First-principles data

HgO (mercury(II) oxide) [#154], Se atom occupying an O lattice site, 1/12 substitution by HSE06+D3 (remark: doubtful: two programs disagree under rev-vdW-DF2) -> length of lattice vector a 3.757 angstrom, lattice parameter c 8.987 angstrom
Al3In2P2As3 [#5], (100)-oriented surface, 9.1 Å thick layer by DFT (r2SCAN) -> surface energy 1.08 J/m^2
sodium lithium iron phosphide NaLiFe2P2 [#99], Se atom occupying a P lattice site (site 2 of 2), 1/8 substitution by AM05 (remark: doubtful) -> density of electronic states g(E) within roughly 0.4 eV on either side of the Fermi level 0.494 states/eV per atom
Sr2TcO4 [I4/mmm] by hybrid DFT (HSE06) -> calculated E_gap 0.00 eV
Sr2Cu4AsSb3 [P-4m2], neutral Sr vacancy, 30-atom cell by DFT (r2SCAN) -> density of electronic states g(E) within roughly 0.4 eV on either side of the Fermi level 0.337 states/eV per atom
Ca2Mg3Ir intermetallic [#194] by r2SCAN+D3(BJ) -> density of electronic states g(E) within roughly 0.4 eV on either side of the Fermi level 0.557 states/eV per atom
Zr4IrGa intermetallic [#97], (100)-oriented surface, 16.5 Å thick layer by WC (remark: doubtful: it includes the strain energy of another functional's geometry) -> surface energy 2.05 J/m^2
KLiMgO2 [C2/m], neutral Li-on-K antisite, 30-atom cell by DD-RSH-CAM -> calculated width of the largest electronic gap close to EF 7.053 eV, calculated E_LUMO − E_HOMO 7.053 eV